Calculated properties

NaBaMgGaSe4 [I-4, No. 82] by GLLB-SC => computed Eg,dir − Eg (GLLB-SC) 0.00 eV
SrGa2P2 [P2/m] by GLLB-SC => computed Eg,dir − Eg (GLLB-SC) 0.11 eV
MgAs2O6 [P-31m, No. 162] by GLLB-SC => computed Eg,dir − Eg (GLLB-SC) 0.10 eV